Simulation summary

Crystal, Space group, Case, Method, Remark, Result
wurtzite GaN, P63mc, "Li on Ga's site next to a vacancy of N, net spin 1 μB at charge 0 and 0 μB at charge -1, in a metastable form at charge -1", DD-r2SCAN + one-dimensional multiphonon theory with HSE06 coupling, "one charge is never the lowest (negative U); such values missed their lab check badly, and real capture can be far faster", "electron trapping cross-section at 300 K, direct multiphonon mechanism, trap charge 0 before capture 1.3e-17 cm²"
monoclinic HfO2, P21/c, "Br on O's site, on the O site with 3 Hf neighbours at a mean 2.08 Å, net spin 1 μB at charge +4 and 0 μB at charge +3", HISS + one-dimensional multiphonon theory with HSE06 coupling, "it has rearranged away from the named sites; one charge is never the lowest (negative U); the host also self-traps holes; the repulsion is overstated; such values missed their lab check badly, and real capture can be far faster", hole capture cross section by direct multiphonon emission at 300 K for the defect in charge state +3 6.5e-24 cm²
zinc-blende InP, F-43m, "Ga on P's site, net spin 0 μB at charge +4 and 1 μB at charge +3, in a metastable form at charge +3", HSE06 + one-dimensional multiphonon theory, "it has rearranged away from the named sites; one charge is never the lowest (negative U); such values missed their lab check badly, and real capture can be far faster", "hole capture cross section by direct multiphonon emission at 300 K for the defect in charge state +3 2.5e-18 cm²; hole capture cross section by direct multiphonon emission at 150 K for the defect in charge state +3 4.1e-19 cm²; hole capture cross section by direct multiphonon emission at 450 K for the defect in charge state +3 5.2e-18 cm²; C_p (300 K, direct multiphonon capture, defect charge q = +3 before capture) 3.5e-11 cm³/s; E_a of the hole-capture cross-section σ_p(T) around 300 K (initial charge state q = +3) 0.05 eV"
4H-SiC, "P63mc, hexagonal", "carbon–silicon divacancy (v_C–v_Si), Si_h–C_k site pair, total magnetization 1 μ_B (q = +1) and 2 μ_B (q = 0)", r2SCAN + one-dimensional multiphonon theory with HSE06 coupling, "the spin is unsure; may be a broken-symmetry spin state; other routes probably dominate; such values missed their lab check badly, and real capture can be far faster", hole capture cross section by direct multiphonon emission at 300 K for the defect in charge state 0 1.9e-16 cm²
InGaZnO4, P2/m, "Al on Ga's site next to a vacancy of O, with its cations ordered, on the O site with 2 Ga + 2 Zn neighbours at a mean 1.99 Å, net spin 1 μB at charge +1 and 0 μB at charge 0, in a metastable form at charge +1", HISS + one-dimensional multiphonon theory with HSE06 coupling, "one charge is never the lowest (negative U); the pair isn't bound at some charges; other routes probably dominate; such values missed their lab check badly, and real capture can be far faster", hole capture cross section by direct multiphonon emission at 300 K for the defect in charge state 0 3.5e-21 cm²
bixbyite In2O3, -, "Cr-on-In substitution, 6-coordinate In site, mean In–O bond length 2.18 Å, spin-only moments 2 μB (charge +1) and 3 μB (charge 0), charge +1 in a higher-lying local minimum", HISS + one-dimensional multiphonon theory with HSE06 coupling, "the host also self-traps holes; from an extrapolated curve; near or past the s-wave limit, so it only shows fast capture; such values missed their lab check badly, and real capture can be far faster", hole capture cross section by direct multiphonon emission at 300 K for the defect in charge state 0 1.9e-14 cm²
beta-Si3N4, "P63/m, hexagonal", "S-on-N substitution, 3-coordinate N site, mean N–Si bond length 1.73 Å, spin-only moments 1 μB (charge 0) and 0 μB (charge -1)", DD-r2SCAN + one-dimensional multiphonon theory with HSE06 coupling, "one charge is never the lowest (negative U); such values missed their lab check badly, and real capture can be far faster", "electron trapping cross-section at 300 K, direct multiphonon mechanism, trap charge 0 before capture 1.5e-17 cm²"
beta-Ga2O3, -, "N-on-O substitution, 4-coordinate O site, mean O–Ga bond length 2.01 Å, spin-only moments 1 μB (charge 0) and 0 μB (charge -1), charge 0 in a higher-lying local minimum", HISS + one-dimensional multiphonon theory with HSE06 coupling, "such values missed their lab check badly, and real capture can be far faster", "electron trapping cross-section at 300 K, direct multiphonon mechanism, trap charge 0 before capture 2.1e-18 cm²"
diamond cubic Si, Fd-3m, "vacancy of Si next to interstitial Li, net spin 3 μB at charge 0 and 2 μB at charge -1", HSE06 + one-dimensional multiphonon theory, "the spin is unsure; the carrier changes its orbital on the way; from an extrapolated curve; other routes probably dominate; such values missed their lab check badly, and real capture can be far faster", "hole capture cross section by direct multiphonon emission at 300 K for the defect in charge state -1 6.6e-20 cm²; hole capture cross section by direct multiphonon emission at 150 K for the defect in charge state -1 9.2e-22 cm²; hole capture cross section by direct multiphonon emission at 450 K for the defect in charge state -1 1.2e-18 cm²; C_p (300 K, direct multiphonon capture, defect charge q = -1 before capture) 1e-12 cm³/s; E_a of the hole-capture cross-section σ_p(T) around 300 K (initial charge state q = -1) 0.18 eV"
baddeleyite (ZrO2), -, "H interstitial defect, M_tot = 1 μ_B at q = 0, M_tot = 0 μ_B at q = -1, metastable state at q = 0", HSE06 + one-dimensional multiphonon theory, "one charge is never the lowest (negative U); such values missed their lab check badly, and real capture can be far faster", "electron trapping cross-section at 300 K, direct multiphonon mechanism, trap charge 0 before capture 2.2e-16 cm²; electron trapping cross-section at 150 K, direct multiphonon mechanism, trap charge 0 before capture 1.5e-16 cm²; electron trapping cross-section at 450 K, direct multiphonon mechanism, trap charge 0 before capture 3.3e-16 cm²; C_n (300 K, direct multiphonon capture, defect charge q = 0 before capture) 1.5e-09 cm³/s; activation energy of the electron capture cross-section near 300 K, charge state 0 0.02 eV"
wurtzite AlN, "P63mc, hexagonal", "N on the Al site, M_tot = 2 μ_B at q = -2, M_tot = 1 μ_B at q = -3, metastable state at q = -3", r2SCAN + one-dimensional multiphonon theory with HSE06 coupling, "such values missed their lab check badly, and real capture can be far faster", "electron trapping cross-section at 300 K, direct multiphonon mechanism, trap charge -2 before capture 1.1e-18 cm²"
diamond-cubic Ge, "Fd-3m, cubic", "C–H defect pair (C_Ge–H_i), M_tot = 1 μ_B at q = 0, M_tot = 0 μ_B at q = -1, metastable state at q = 0", r2SCAN + one-dimensional multiphonon theory with HSE06 coupling, "it has rearranged away from the named sites; one charge would lose its carrier to a band; the carrier changes its orbital on the way; depends on the cell's size; from an extrapolated curve; near or past the s-wave limit, so it only shows fast capture; such values missed their lab check badly, and real capture can be far faster", hole capture cross section by direct multiphonon emission at 300 K for the defect in charge state -1 1e-14 cm²